First-principles data

Formula & Space group & Case & Method & Result & lab value \\
\hline
LaCu$_3$Rh$_4$O$_{12}$ & Im-3, No. 204 & - & r²SCAN & E$_{form}$ -1.27 eV/atom & - \\
ZnSO4 & Pnma & - & r²SCAN & ρ 3.91 g/cc; energy relative to competing phases -50 meV atom⁻¹; cohesive energy 4.20 eV/atom & density = 3.8 g/cm³, cohesive energy = 2389 kJ/mol (standard enthalpy of atomisation at 298 K) \\
PbGa$_2$O$_4$ & Ama2, No. 40 & - & HSE & calculated min. direct gap 4.80 eV; calculated SOC-corrected band gap 4.54 eV & - \\
CaAg$_3$F$_6$ & C2/m, No. 12 & - & r²SCAN & magnetization M 0.00 Bohr magnetons per atom & - \\
Li$_6$CdGe$_3$Te$_2$Se$_4$S$_4$ & C2, No. 5 & - & r²SCAN & E$_{form}$ -0.90 eV/atom & - \\
(0001) NiRh$_2$ surface & P6$_3$/mmc, No. 194 & - & RPBE & N adsorption energy (RPBE) 0.08 eV; O adsorption energy (RPBE) 0.70 eV; ΔE_N* − ΔE_O* (RPBE) -0.62 eV & - \\
K2Hf3Pd9As3P4 & P21/m & (20-1) surface & r²SCAN+rVV10 & specific surface energy 0.92 J m⁻² & - \\
GaGeSe & R-3m, No. 166 & - & DD-RSH-CAM with spin-orbit coupling & offset of the lowest direct gap above the band gap calculated with DD-RSH-CAM 0.00 eV & - \\